| compound | functional | log10 kf(200 °C) in s⁻¹ | log10 kf(300 °C) in s⁻¹ | log10 kf(400 °C) in s⁻¹ |
|---|---|---|---|---|
| the reaction Ti(HN(CH3)2)CpN* → TiCpN* + HN(CH3)2* on N/Ti-terminated TiN(100) | harmonic transition-state theory on RPBE//rev-vdW-DF2 | 2.2 | 4.0 | 5.3 |